Calculations on NbTiGe$_{2}$ (Cmmm) with GGA-PBE yield an energy of formation of -0.35 eV/atom.
With GGA-PBE, we obtain for Ge$_{2}$CO$_{6}$ (C2) an energy of formation of -1.33 eV/atom.
Calculations on Pu2C3-type yttrium sesquicarbide with GGA-PBE (remark: doubtful: it includes the strain energy of another functional's geometry) yield an energy of formation of -0.35 eV/atom.
With GGA-PBE, we obtain for Ba$_{2}$Hf$_{2}$N$_{3}$Cl$_{3}$ (P$\bar{4}$m2) an energy of formation of -1.36 eV/atom.